Calculated properties

Calculations on O6Sr2UZn (P21/c, monoclinic) with DFT-r2SCAN yield a size of the Zn NMR quadrupolar coupling CQ of 1.40 MHz, a highest Zn NQR frequency of 0.384 MHz, a principal component of the electric field gradient at the uranium site of 5.46 ×10²¹ V/m² and an asymmetry parameter of the electric field gradient at U of 0.86.
With DFT-r2SCAN, we obtain for Mn2RuIr6 (P-1) a size of the Ru NMR quadrupolar coupling CQ of 42.4 MHz and a highest Ru NQR frequency of 12.3 MHz.
With DFT-r2SCAN, we obtain for HfMgZr2 (R3m, rhombohedral) a size of the Hf NMR quadrupolar coupling CQ of 844 MHz and a highest Hf NQR frequency of 181 MHz.
Calculations on Co(BF4)2 (cobalt fluoroborate) (C2/c, monoclinic) with r²SCAN+U+rVV10 yield a size of the B NMR quadrupolar coupling CQ of 0.816 MHz and a highest B NQR frequency of 0.408 MHz.
Calculations on AlO8Sr4Ta (Cmmm, orthorhombic) with DFT-r2SCAN yield a size of the Ta NMR quadrupolar coupling CQ of 763 MHz and a highest Ta NQR frequency of 163 MHz.
With DFT-r2SCAN, we obtain for AsIn2Ni8 (P4/mmm, tetragonal) a size of the As NMR quadrupolar coupling CQ of 26.3 MHz and a highest As NQR frequency of 13.2 MHz.
Calculations on Ru2SiTa (I4/mmm, tetragonal) with DFT-r2SCAN yield a size of the Ta NMR quadrupolar coupling CQ of 111 MHz, a highest Ta NQR frequency of 23.8 MHz, a principal component of the electric field gradient at the silicon site of 0.38 ×10²¹ V/m² and an asymmetry parameter of the electric field gradient at Si of 0.00.
With r²SCAN+rVV10, we obtain for Au2Cl8Eu (I422, tetragonal) a size of the Cl NMR quadrupolar coupling CQ of 50.8 MHz and a highest Cl NQR frequency of 25.6 MHz.
With r²SCAN+U, we obtain for Ca2Mn(BO3)2 (C2/m) a size of the Mn NMR quadrupolar coupling CQ of 25.4 MHz, a highest Mn NQR frequency of 7.33 MHz, a principal component of the electric field gradient at the boron site of 2.69 ×10²¹ V/m², an asymmetry parameter of the electric field gradient at B of 0.11, a size of the B NMR quadrupolar coupling CQ of 2.64 MHz and a highest B NQR frequency of 1.32 MHz.
With DFT-r2SCAN, we obtain for NaVMoO6 (Cm) a size of the V NMR quadrupolar coupling CQ of 4.99 MHz, a highest V NQR frequency of 1.02 MHz, a principal component of the electric field gradient at the molybdenum site of -7.36 ×10²¹ V/m², an asymmetry parameter of the electric field gradient at Mo of 0.81, a size of the Mo NMR quadrupolar coupling CQ of 3.92 MHz and a highest Mo NQR frequency of 1.07 MHz.
Calculations on PdRhSn2Sr (P4/nmm, tetragonal) with DFT-r2SCAN yield a size of the Pd NMR quadrupolar coupling CQ of 57.0 MHz and a highest Pd NQR frequency of 17.1 MHz.
Calculations on Ga2OSr8 (C2/m, monoclinic) with r²SCAN+rVV10 yield a size of the O NMR quadrupolar coupling CQ of 2.29 MHz and a highest O NQR frequency of 0.653 MHz.
Calculations on C22H20F4I2N4O2 (P-1, triclinic) with r²SCAN+rVV10 yield a size of the I NMR quadrupolar coupling CQ of 2219 MHz and a highest I NQR frequency of 665 MHz.
Calculations on CaPdSr (Pnma, orthorhombic) with DFT-r2SCAN yield a size of the Ca NMR quadrupolar coupling CQ of 0.345 MHz, a highest Ca NQR frequency of 0.072 MHz, a principal component of the electric field gradient at the palladium site of -3.31 ×10²¹ V/m², an asymmetry parameter of the electric field gradient at Pd of 0.59, a size of the Pd NMR quadrupolar coupling CQ of 52.9 MHz and a highest Pd NQR frequency of 15.0 MHz.
With DFT-r2SCAN, we obtain for LiCu6Al (P-6m2) a size of the Al NMR quadrupolar coupling CQ of 0.728 MHz and a highest Al NQR frequency of 0.218 MHz.
Calculations on inverse perovskite GeOSr3 (Pnma, orthorhombic) with r²SCAN+rVV10 yield a size of the O NMR quadrupolar coupling CQ of 0.105 MHz and a highest O NQR frequency of 0.031 MHz.
With DFT-r2SCAN, we obtain for TaNbMn2 (P4/mmm) a size of the Nb NMR quadrupolar coupling CQ of 1.40 MHz, a highest Nb NQR frequency of 0.234 MHz and a principal component of the electric field gradient at the manganese site of 0.03 ×10²¹ V/m².
Calculations on KCoNpS3 (P21/m) with DFT-r2SCAN yield a size of the Co NMR quadrupolar coupling CQ of 33.1 MHz and a highest Co NQR frequency of 7.06 MHz.
Calculations on Ca2CrN4Zn (Pmn21, orthorhombic) with DFT-r2SCAN yield a size of the Zn NMR quadrupolar coupling CQ of 14.3 MHz, a highest Zn NQR frequency of 3.87 MHz, a principal component of the electric field gradient at the chromium site of -4.22 ×10²¹ V/m², an asymmetry parameter of the electric field gradient at Cr of 0.57, a size of the Cr NMR quadrupolar coupling CQ of 15.3 MHz and a highest Cr NQR frequency of 8.05 MHz.
With DFT-r2SCAN, we obtain for Rb2AuBrF8 (Immm) a size of the Br NMR quadrupolar coupling CQ of 1185 MHz and a highest Br NQR frequency of 592 MHz.
With r²SCAN+rVV10, we obtain for Be2Br6HgRb2 (P-1, triclinic) a size of the Be NMR quadrupolar coupling CQ of 0.377 MHz and a highest Be NQR frequency of 0.217 MHz.
Calculations on C6H6BIO2 (P-1, triclinic) with r²SCAN+rVV10 yield a size of the I NMR quadrupolar coupling CQ of 1742 MHz and a highest I NQR frequency of 521 MHz.
Calculations on Ge2In3Mg3Ni (P-62m, hexagonal) with DFT-r2SCAN yield a size of the Ni NMR quadrupolar coupling CQ of 10.6 MHz, a highest Ni NQR frequency of 5.32 MHz, a principal component of the electric field gradient at the indium site of -6.23 ×10²¹ V/m², an asymmetry parameter of the electric field gradient at In of 0.79, a size of the In NMR quadrupolar coupling CQ of 116 MHz and a highest In NQR frequency of 18.4 MHz.
With r²SCAN+U, we obtain for Mg14O16SrV (Pmmm, orthorhombic) a size of the V NMR quadrupolar coupling CQ of 9.16 MHz and a highest V NQR frequency of 1.96 MHz.
Calculations on SrMg2V2O8 (I41cd) with DFT-r2SCAN yield a size of the Mg NMR quadrupolar coupling CQ of 2.90 MHz, a highest Mg NQR frequency of 0.777 MHz, a principal component of the electric field gradient at the vanadium site of -1.94 ×10²¹ V/m², an asymmetry parameter of the electric field gradient at V of 0.46, a size of the V NMR quadrupolar coupling CQ of 2.44 MHz and a highest V NQR frequency of 0.512 MHz.
Calculations on CaHfPd6 (P4/mmm, tetragonal) with DFT-r2SCAN yield a size of the Hf NMR quadrupolar coupling CQ of 127 MHz and a highest Hf NQR frequency of 27.2 MHz.
Calculations on IrO6PtZn (P-31c, trigonal) with DFT-r2SCAN yield a size of the O NMR quadrupolar coupling CQ of 6.16 MHz and a highest O NQR frequency of 1.79 MHz.
Calculations on FORu (P41212, tetragonal) with DFT-r2SCAN yield a size of the O NMR quadrupolar coupling CQ of 2.41 MHz, a highest O NQR frequency of 0.662 MHz, a principal component of the electric field gradient at the fluorine site of -12.8 ×10²¹ V/m² and an asymmetry parameter of the electric field gradient at F of 0.17.
Calculations on Bi2Mo4O16Sr (C2/c, monoclinic) with DFT-r2SCAN yield a size of the Bi NMR quadrupolar coupling CQ of 89.5 MHz and a highest Bi NQR frequency of 14.6 MHz.
With DFT-r2SCAN, we obtain for Ca2Ge4MgPd3 (P-4m2, tetragonal) a size of the Mg NMR quadrupolar coupling CQ of 0.632 MHz and a highest Mg NQR frequency of 0.189 MHz.
With r²SCAN+rVV10, we obtain for AuBrCl2Rb4 (I4/mmm, tetragonal) a size of the Cl NMR quadrupolar coupling CQ of 0.107 MHz and a highest Cl NQR frequency of 0.054 MHz.
Calculations on CGeTaTi (P63mc, hexagonal) with DFT-r2SCAN yield a size of the Ta NMR quadrupolar coupling CQ of 216 MHz, a highest Ta NQR frequency of 46.3 MHz, a principal component of the electric field gradient at the germanium site of -17.5 ×10²¹ V/m², an asymmetry parameter of the electric field gradient at Ge of 0.00, a size of the Ge NMR quadrupolar coupling CQ of 82.8 MHz and a highest Ge NQR frequency of 13.8 MHz.